Simulation summary

compound & case & theory & remark & result \\
\hline
amorphous In-Ga-Zn-O (In:Ga:Zn = 1:4:1) & Ga atom (bonded to 4 O at 1.83 to 1.89 Å) (the lower in coupling of 2 such), no defects, quench #3 & r2SCAN with semicore states & such values missed their lab check; a learned potential made the glass & NQCC C_Q for Ga-71 -20.0 MHz \\
amorphous In-Ga-O with In:Ga = 1:5 & Ga atom (bonded to 5 O; 2.65 Å from the defect) at interstitial H (charge -1; as a hydroxyl; nearest metals Ga at 2.2 Å, Ga at 2.3 Å, Ga at 2.3 Å, Ga at 2.6 Å and Ga at 2.7 Å) & r2SCAN meta-GGA & such values missed their lab check; a learned potential made the glass; metals trap two of the electrons, and in HSE06 such forms are almost never as stable as charge +1; includes a lasting rearrangement of the glass & NQCC C_Q for Ga-71 -14.4 MHz; quadrupolar asymmetry parameter ηQ 0.82 \\
amorphous Ga2O3 (a-Ga2O3) & Ga atom (bonded to 5 O; 3.42 Å from the defect) at interstitial H (charge -1; as H on metal; nearest metals Ga at 1.7 Å, Ga at 1.8 Å, Ga at 2.6 Å, Ga at 2.9 Å and Ga at 3.2 Å) & LAK on r2SCAN geometries & such values missed their lab check; a learned potential made the glass; usually not the lowest form at this charge & NQCC C_Q for Ga-71 18.2 MHz \\
amorphous In-Ga oxide (In:Ga = 1:2) & Ga atom (bonded to 5 O; 2.47 Å from the defect) at interstitial H (charge +1; as a hydroxyl; nearest metals Ga at 2.3 Å, Ga at 2.5 Å, Ga at 2.6 Å, In at 2.8 Å and In at 2.9 Å) & LAK on r2SCAN geometries & such values missed their lab check; a learned potential made the glass & NQCC C_Q for Ga-71 -15.7 MHz \\
amorphous In-Ga-Zn-O (In:Ga:Zn = 1:2:1) & Ga atom (bonded to 5 O; to 4 O without the defect; 2.84 Å from the defect) at interstitial H (charge -1; as a hydroxyl; nearest metals In at 2.6 Å, In at 2.6 Å, Ga at 2.7 Å, Ga at 2.8 Å and Ga at 3.0 Å) & HSE06 on r2SCAN geometries & such values missed their lab check; a learned potential made the glass; metals trap two of the electrons, and in HSE06 such forms are almost never as stable as charge +1; includes a lasting rearrangement of the glass; the sign means little, as η is near 1 & NQCC C_Q for Ga-71 -25.2 MHz \\
amorphous In-Ga-O with In:Ga = 1:1 & Ga atom (with a share of the trapped electrons; neighbours O at 1.88, 1.88 and 1.94 Å; nearest metal In at 2.67 Å; 1.5 Å from the defect) at an O vacancy (charge 0; the missing O was bonded to 1 In and 2 Ga; nearest metals Ga at 1.5 Å, In at 1.6 Å, Ga at 2.6 Å, Ga at 3.3 Å and In at 3.4 Å) & LAK on r2SCAN geometries & such values missed their lab check; a learned potential made the glass; the sign means little, as η is near 1 & NQCC C_Q for Ga-71 -14.2 MHz; quadrupolar asymmetry parameter ηQ 0.87 \\
amorphous Ga-Zn-O with Ga:Zn = 5:1 & Ga atom (bonded to 4 O; 2.12 Å from the defect) at an O vacancy (charge +2; the missing O was bonded to 3 Ga; nearest metals Ga at 2.1 Å, Ga at 2.6 Å, Ga at 2.7 Å, Ga at 2.9 Å and Ga at 3.8 Å) & LAK on r2SCAN geometries & such values missed their lab check; a learned potential made the glass; includes a lasting rearrangement of the glass; the sign means little, as η is near 1 & NQCC C_Q for Ga-71 49.7 MHz \\
amorphous InGaZnO4 (a-InGaZnO4) & Ga atom (with a share of the trapped electrons; neighbours O at 1.86, 1.91 and 1.95 Å; nearest metal Ga at 2.54 Å; 1.65 Å from the defect) at an O vacancy holding one H (charge -1; as H on metal; the missing O was bonded to 1 In and 2 Ga; nearest metals Ga at 1.7 Å, Ga at 1.8 Å, In at 2.4 Å, Zn at 2.8 Å and Zn at 3.2 Å) & r2SCAN meta-GGA & such values missed their lab check; a learned potential made the glass; metals trap two of the electrons, and in HSE06 such forms are almost never as stable as charge +1 & NQCC C_Q for Ga-71 -23.9 MHz; quadrupolar asymmetry parameter ηQ 0.28 \\